Calculations on CSi7 (#6) with AM05 yield a DOS within ~0.2 eV of E_F of 0.083 states/eV per atom.
Calculations on rock-salt scandium nitride (#225) (+2.4% uniaxial strain along [110], other dimensions held) with GGA-PBEsol yield a DOS within ~0.2 eV of E_F of 0.028 states/eV per atom, an elastic strain energy of 7.992 meV/atom and a uniaxial normal stress (compression negative) of 9.769 GPa.
Calculations on Ag3Pd3GaSb (R3m) with GGA-PBE yield a DOS within ~0.2 eV of E_F of 0.350 states/eV per atom.
With LDA+SOC, we obtain for tetragonal tungsten disilicide (+2.4% uniaxial strain along [110]) a DOS within ~0.2 eV of E_F of 0.087 states/eV per atom.
Calculations on NbW2Mo3 (#12) with GGA-PBE yield a DOS within ~0.2 eV of E_F of 0.478 states/eV per atom.
Calculations on hafnium nitride (#225) (on the lattice of InN) with WC yield a DOS within ~0.2 eV of E_F of 0.339 states/eV per atom and a mean magnitude of the group velocity on the Fermi surface of 10.04 10⁵ m/s.
With GGA-PBE, we obtain for LiRuIn2 (#225) (+4.5% biaxial strain in the (110) plane, other dimensions held) a DOS within ~0.2 eV of E_F of 0.583 states/eV per atom, a mean magnitude of the group velocity on the Fermi surface of 5.690 10⁵ m/s, an elastic strain energy of 44.96 meV/atom and a half-trace of the in-plane stress tensor (compression negative) of 7.790 GPa.
With WC, we obtain for HfTiN2 (#12) a DOS within ~0.2 eV of E_F of 0.330 states/eV per atom.
With GGA-PBEsol, we obtain for V3As2Se3 (#189) (+1.5% shear strain between [0001] and [1-100]) (remark: not the ground state) a DOS within ~0.2 eV of E_F of 0.781 states/eV per atom, a DOS spin polarization near E_F of 38.27 %, a maximum spin magnetic moment on a single atom of 0.927 μB, an elastic strain energy of 0.218 meV/atom and a shear stress of 0.286 GPa.
With GGA-PBE, we obtain for TiPt3Si4 (Pm) a DOS within ~0.2 eV of E_F of 0.568 states/eV per atom.
With GGA-PBE, we obtain for Ta3CN2 (#38) (+1.6% uniaxial strain along [100]) (remark: doubtful: the average over energy may be far from the value at the Fermi level itself, and can even change the other way) a DOS within ~0.2 eV of E_F of 0.226 states/eV per atom.
With PBE+D3(BJ), we obtain for 2H-tantalum disulfide (#194) a DOS within ~0.2 eV of E_F of 0.739 states/eV per atom.